Computed values

crystal & symmetry & system & functional & CBM depth below vacuum [eV] \\
\hline
orthorhombic CsPSSe2 (110) surface & No. 71 & 11.4 Å thick film & HISS & 2.87 \\
KCuCl2 & - & (11-20) film, about 10 Å thick (on the ordered crystal's own axes), with Cs for the outermost K & LDA & 2.20 \\